First-principles data

When BaS8 (space group C2) is calculated with r2SCAN, the crystal density is 2.55 g/cm³, the energy relative to competing phases is 50 meV/atom and the atomisation energy per atom is 3.37 eV atom⁻¹.
When Ba2MgUO6 (space group Fm-3m) is calculated with r2SCAN, the cell volume per atom is 15 Å^3/atom.